Within PET-OMat-S (machine-learned potential), rhombohedral AlNi8Ta3 in R3m, #160 is found to have a compression modulus of 212 GPa.